Calculated properties

At the binary-encounter-Bethe (BEB) theory on G0W0 levels//ωB97X-D3(BJ) level, gaseous GaCl3(AsH3) (name: (arsine)trichlorogallium) (remark: not checked against measurements) shows a total electron-impact ionization cross section at 100 eV of 17.1 Å², a total electron-impact ionization cross section at 200 eV of 13.3 Å², a total electron-impact ionization cross section at 500 eV of 7.86 Å² and a total electron-impact ionization cross section at 1000 eV of 4.82 Å².
At the r2SCAN meta-GGA level, the Al vacancy at the perfect basal screw dislocation in AlN (aluminum nitride) (P63mc) (Burgers vector 1/3⟨11-20⟩, line along ⟨11-20⟩, core structure: shuffle set, in the middle of a six-membered ring, one defect per 12.4 Å of line) (remark: this method missed its lab check in Si; the core shifts or is rebuilt, so it depends on the defects' spacing) shows a binding energy to the dislocation (positive if they attract, Fermi level 0.28 eV above the valence band) of 3.63 eV and a binding energy to the dislocation (positive if they attract, Fermi level 4.6 eV above the valence band) of 2.23 eV.
According to r2SCAN meta-GGA, Os diffusion by exchange with a vacancy in NiAl (nickel monoaluminide) (Pm-3m) (from Os_Al plus V_Al, ground-state pair has Os moved to the Ni sublattice, rich-limit chemical potentials from the elements or vanishing vacancy formation energy, competing compounds neglected) (remark: this method missed its lab check; a lower, disordered structure isn't counted; an upper bound; diffusion in real samples may be far faster) has an activation energy of diffusion with equilibrium vacancies (Ni-rich) of 2.83 eV and an activation energy of diffusion with equilibrium vacancies (Al-rich) of 3.89 eV.
At the r2SCAN molecular dynamics level, the recoil ejection of F from the surface of Si(110) with singly terminated top-layer atoms (7.2 per nm² carrying F instead of H, any others keeping H) (PKA: F with 1 F–Si bond to the surface, depth from topmost atom: 0.03 Å, E_PKA = 7.181 eV, direction: outward normal, cell: 1.25 nm², temperature: 0 K, one trajectory) shows a greatest force pulling the F back of 3.93 eV/Å, a rise of the F at the greatest force of 0.54 Å, an angle of its flight from the normal (as the F comes clear) of 34 degrees, a kinetic energy of its lateral motion (as the F comes clear) of 0.25 eV, a kinetic energy of the slab (as the F comes clear) of 0.34 eV and a largest displacement in the slab (as the F comes clear) of 0.58 Å.